DFT-r2SCAN gives MgCdZnAs2 (I41/acd, tetragonal) an E_form of -0.39 eV atom⁻¹.
DFT-r2SCAN predicts that the Be2PCl (112) surface (I-42d, tetragonal) has a specific surface energy of 0.53 J/m^2.
DFT-r2SCAN gives Be2PdO3 (P42/mmc) (temperature: 300) a lattice thermal conductivity along the c axis at room temperature (BTE, r2SCAN) of 30.67 W/m-K.
a model fitted to full electron-phonon transport (PBEsol, on bands fitted to HSE06's) gives B2AsP (Pmn21, orthorhombic) a highest direction-averaged electron power factor (PF), modelled by a fit to full matrix elements of 170 μW/(cm K²).
DFT-r2SCAN predicts that the BaZn2O3 (110) surface (Immm, orthorhombic) has a specific surface energy of 0.89 J/m^2.
r²SCAN+rVV10 gives the (110) surface of CaPb4Se5 (I4/mmm) a VBM depth below vacuum of 4.70 eV.
DFT-r2SCAN gives MgAl2Zr6N9 (R3m, rhombohedral) a cell volume per atom of 11.8 Å³/atom.
r²SCAN+rVV10 gives Be3TeSe2 (Imm2) a mass per unit volume of 4.61 g cm⁻³, an energy relative to the most stable decomposition products of 29 meV/atom and a cohesive energy of 4.01 eV atom⁻¹.